## anatase TiO2 with 4 Al for Ti and 2 O vacancies in 12 formula units, lowest arrangement found, stress-free, space group C2/c, the ideal anatase cell's axes a ≤ b
GGA-PBEsol results
remark: the same calculation in r2SCAN+rVV10 missed its lab check
soft-mode frequency (E ∥ a): 200 1/cm
soft-mode frequency along the b axis: 130 1/cm
soft-mode frequency along the c axis: 346 1/cm
soft-mode fraction of the ionic dielectric constant along a: 0.22
fraction of the b-axis ionic permittivity due to the soft mode: 0.10
soft-mode dielectric strength normalised to the sum over all polar phonons (E ∥ c): 0.11

## N occupying the oxygen site in a-In2O3, charge 0, with N bonded to In at 2.11 Å, In at 2.22 Å, In at 2.23 Å, In at 2.27 Å
r2SCAN meta-GGA results
remark: a learned potential made the glass
Bader effective charge of that N: -1.22 e

## CCO adsorbed on Cu(111)
rev-vdW-DF2 results
sum of net atomic Bader charges over the adsorbate: -0.63 e
work function shift on adsorption at 1 adsorbate per 0.9 nm²: 0.42 eV
largest harmonic frequency of the adsorbed species: 2073 1/cm

## bare Co(0001) surface, surface Co atom (bonded to 9 Co, and to C of the adsorbate; 0.1 Å above the adsorbate-free surface's top heavy atom; one of 2 alike) beside reacted CoCp2 (split into C10H8Co (on Co) and 2 × H (on Co)), coverage = 1.19/nm2
PBEsol ΔSCF on r2SCAN+rVV10 geometries results
remark: its lab check passed, but had no case like this; other products may be lower; about the mean of a spin-split line
XPS chemical shift of Co 2p3/2 from the substrate component: -0.01 eV

## baddeleyite-type (P21/c) ZrO2 with 1.56% of O sites left empty and no charge compensation of the vacancies, in its most stable orientation for a coherent match to the (111) plane of the polar polymorph under +2% biaxial strain, Zr32O63 supercell
GGA-PBEsol results
remark: not checked against measurements
mean strain-clamped static permittivity, electronic plus ionic: 22.2
static κ normal to the film at fixed strain, with the long axis about 55° and the 2-fold axis about 55° off the film normal and the normal in the obtuse angle: 22.9
average high-frequency dielectric constant ε_∞: 5.73
smallest principal static relative permittivity, strain-clamped: 18.3
ε_2^S (static, ε_1^S ≤ ε_2^S ≤ ε_3^S, principal values): 23.7
largest principal static dielectric constant at fixed strain: 24.6

## amorphous In-Ga-Zn oxide (In:Ga:Zn = 4:1:1), O atom (of a hydroxyl; neighbours In at 2.12 Å (which has 5 O), In at 2.21 Å (6 O), Zn at 2.36 Å (5 O); H at 0.984 Å; 0.98 Å from the defect) at interstitial H (charge +1; as a hydroxyl; nearest metals Ga at 2.5 Å, In at 2.5 Å, In at 2.5 Å, Zn at 2.7 Å and In at 3.3 Å)
LAK ΔSCF on r2SCAN geometries results
remark: a learned potential made the glass; without the cell's charged background, about 0.2 eV higher per unit of positive charge
O 1s core-level binding energy shift relative to the O average in the defect-free film: 1.84 eV

## Ga3Ta5 (I4/mcm), relaxed using the r2SCAN functional
HSE06 + Boltzmann transport with a constant mean free path results
remark: the same calculation in r2SCAN missed its lab check; so anisotropic that a polycrystal's value can lie far from the mean
n_H(295 K) from the magnitude of the mean Hall coefficient: 0.897 ×10²² cm⁻³
Hall mobility at 295 K divided by the mean free path in nm: 3.12 cm2/V·s

## LaF3(0001), reaction La(SCH3)* + 2 F* → La vacancy + LaF2(SCH3)(g) at a top La atom (originally bonded to 9 F), 1.33 nm² slab cell
RPBE//r2SCAN+rVV10 results
remark: not checked against measurements
desorption energy of the volatile etch product: 3.07 eV